Calculations on an O atom (bonded to 3 In and 1 Zn; to 3 In without the defect; 3.89 Å from the defect) at interstitial H (charge -1; as a hydroxyl; nearest metals Ga at 2.3 Å, Ga at 2.4 Å, In at 2.8 Å, In at 2.8 Å and Zn at 2.9 Å) in amorphous In-Ga-Zn oxide (In:Ga:Zn = 1:1:2) with r²SCAN (remark: not checked against measurements; a learned potential made the glass; it may ionize in a larger cell; metals trap two of the electrons, and in HSE06 such forms are almost never as stable as charge +1; includes a lasting rearrangement of the glass; without the cell's charged background, about 0.2 eV higher per unit of positive charge; with the core hole its sign may differ) yield an initial-state O 1s binding energy relative to the average for oxygen in the defect-free film of 0.39 eV and an O 1s BE shift (initial state only, same atom, defective minus pristine) of 0.49 eV.
With r²SCAN, we obtain for an O atom (bonded to 2 Ga and 1 Zn; 2.01 Å from the defect) at an O vacancy (charge +2; the missing O was bonded to 1 Ga and 2 Zn; nearest metals Zn at 2.5 Å, Zn at 2.5 Å, Ga at 2.8 Å, Ga at 3.1 Å and Ga at 3.4 Å) in amorphous GaZnO_x (Ga/Zn = 1/1) (remark: not checked against measurements; a learned potential made the glass; includes a lasting rearrangement of the glass; without the cell's charged background, about 0.2 eV higher per unit of positive charge; with the core hole its sign may differ) an initial-state O 1s binding energy relative to the average for oxygen in the defect-free film of -0.26 eV and an O 1s BE shift (initial state only, same atom, defective minus pristine) of 0.09 eV.
With r²SCAN, we obtain for an O atom (bonded to 1 In and 2 Ga; to 2 In and 1 Ga without the defect; 3.59 Å from the defect) at interstitial H (charge -1; as a hydroxyl; nearest metals Ga at 2.5 Å, Ga at 2.6 Å, Ga at 2.8 Å, Ga at 3.0 Å and Ga at 3.2 Å) in amorphous In-Ga oxide (In:Ga = 1:5) (remark: not checked against measurements; a learned potential made the glass; metals trap two of the electrons, and in HSE06 such forms are almost never as stable as charge +1; includes a lasting rearrangement of the glass; without the cell's charged background, about 0.2 eV higher per unit of positive charge; with the core hole its sign may differ) an initial-state O 1s binding energy relative to the average for oxygen in the defect-free film of -0.09 eV and an O 1s BE shift (initial state only, same atom, defective minus pristine) of 0.21 eV.
Calculations on an O atom (bonded to 1 In and 2 Ga; 3.42 Å from the defect) at an O vacancy (charge 0; the missing O was bonded to 1 In and 2 Ga; nearest metals In at 1.6 Å, Ga at 1.7 Å, Ga at 2.4 Å, Ga at 3.2 Å and Ga at 3.7 Å) in amorphous InGaO_x (In/Ga = 1/2) with r²SCAN (remark: not checked against measurements; a learned potential made the glass; with the core hole its sign may differ) yield an initial-state O 1s binding energy relative to the average for oxygen in the defect-free film of 0.14 eV and an O 1s BE shift (initial state only, same atom, defective minus pristine) of -0.12 eV.
With r²SCAN, we obtain for an O atom (bonded to 1 In, 1 Ga and 2 Zn; 2.82 Å from the defect) at an O vacancy holding one H (charge -1; as H on metal; the missing O was bonded to 1 Ga and 2 Zn; nearest metals Ga at 1.6 Å, Zn at 1.7 Å, Zn at 2.3 Å, Zn at 3.1 Å and Zn at 3.2 Å) in amorphous indium gallium zinc oxide with an atomic ratio of In:Ga:Zn = 1:1:4 (remark: not checked against measurements; a learned potential made the glass; metals trap two of the electrons, and in HSE06 such forms are almost never as stable as charge +1; without the cell's charged background, about 0.2 eV higher per unit of positive charge; with the core hole its sign may differ) an initial-state O 1s binding energy relative to the average for oxygen in the defect-free film of 0.21 eV and an O 1s BE shift (initial state only, same atom, defective minus pristine) of -0.19 eV.
Calculations on an O atom (bonded to 2 In, 1 Ga and 1 Zn; 3.66 Å from the defect) at an O vacancy with two H 2.1 and 4.1 Å away (charge +2; as one H on metal and a hydroxyl; the missing O was bonded to 1 In and 2 Ga; the metals nearest to the vacant site are Ga at 2.4 Å, In at 2.5 Å, Ga at 2.6 Å, In at 3.2 Å and In at 3.3 Å) in amorphous indium gallium zinc oxide with an atomic ratio of In:Ga:Zn = 3:2:1 with r²SCAN (remark: not checked against measurements; a learned potential made the glass; without the cell's charged background, about 0.2 eV higher per unit of positive charge; with the core hole its sign may differ) yield an initial-state O 1s binding energy relative to the average for oxygen in the defect-free film of 0.82 eV and an O 1s BE shift (initial state only, same atom, defective minus pristine) of 0.28 eV.
Calculations on an O atom (bonded to 3 In and 1 Zn; 3.58 Å from the defect) at interstitial H (charge +1; as a hydroxyl; nearest metals In at 2.5 Å, In at 2.6 Å, In at 2.6 Å, In at 2.7 Å and Ga at 2.8 Å) in amorphous indium gallium zinc oxide with an atomic ratio of In:Ga:Zn = 4:1:1 with r²SCAN (remark: not checked against measurements; a learned potential made the glass; without the cell's charged background, about 0.2 eV higher per unit of positive charge; with the core hole its sign may differ) yield an initial-state O 1s binding energy relative to the average for oxygen in the defect-free film of -0.20 eV and an O 1s BE shift (initial state only, same atom, defective minus pristine) of -0.04 eV.
With r²SCAN, we obtain for an O atom (bonded to 3 In; 3.44 Å from the defect) at an O vacancy (charge +2; the missing O was bonded to 2 In and 1 Ga; nearest metals In at 2.0 Å, In at 2.3 Å, Ga at 2.5 Å, In at 3.1 Å and In at 3.4 Å) in amorphous indium gallium zinc oxide with an atomic ratio of In:Ga:Zn = 2:1:1 (remark: not checked against measurements; a learned potential made the glass; includes a lasting rearrangement of the glass; without the cell's charged background, about 0.2 eV higher per unit of positive charge; with the core hole its sign may differ) an initial-state O 1s binding energy relative to the average for oxygen in the defect-free film of -0.59 eV and an O 1s BE shift (initial state only, same atom, defective minus pristine) of -0.15 eV.